Compound  Symmetry  Case  Functional  Remark  Result
ZrNbAl<sub>3</sub>Ga  R3m  -  DFT (PBEsol)  -  formation energy -0.43 eV/atom
double perovskite Cs<sub>2</sub>NaYBr<sub>6</sub>  -  -  HSE06@PBE  -  calculated smallest direct gap 5.623 eV
Cu<sub>3</sub>TaTe<sub>4</sub>  P-43m  -  DFT (PBEsol)  -  volume 25.1 Å³/atom
Ga<sub>2</sub>SeTe<sub>2</sub>  Imm2  -  r2SCAN meta-GGA  without LO-TO splitting  highest zone-center phonon frequency 265 cm-1
TiMoNi2Zn2  P-3m1  -  DFT (PBEsol)  -  density of states within about 0.2 eV of the Fermi level 0.427 states/eV per atom; shear modulus (Hill average) 87.40 GPa; Young's modulus (Hill average) 226.4 GPa; elastic constant C11 332.8 GPa; elastic constant C12 126.2 GPa; elastic constant C13 94.21 GPa
HgMg5S4Te2  R3  -  HSE06 hybrid DFT  without LO-TO splitting  highest zone-center phonon frequency 349 cm-1
BaCa3Pb8  R32  -  HISS  -  volume 36.9 Å³/atom
VRu<sub>2</sub>Zn  P4/mmm  [110] axis strained by -1.5%, remaining dimensions unchanged  DFT (PBEsol)  -  density of states within about 0.2 eV of the Fermi level 0.665 states/eV per atom; mean Fermi velocity 3.587 10⁵ m/s; energy relative to the unstrained cell 3.933 meV/atom; uniaxial stress, positive in tension -6.598 GPa
CuAgB<sub>2</sub>O<sub>4</sub>  C2  -  MACE-MPA-0+D3(BJ) (machine-learned potential)  -  volume 11.8 Å³/atom
V<sub>2</sub>CuC  R-3m  -  r2SCAN+SOC  -  volume 11.3 Å³/atom
Ta<sub>7</sub>Ir  I4/mmm  -  r2SCAN meta-GGA  -  volume 17.3 Å³/atom
CaSnSeO<sub>6</sub>  P312  -  DFT (PBEsol)  -  hole mass (harmonic mean over directions) 3.743 m_e; shear modulus (Hill average) 53.32 GPa; Young's modulus (Hill average) 137.3 GPa; elastic constant C11 249.1 GPa; elastic constant C12 118.8 GPa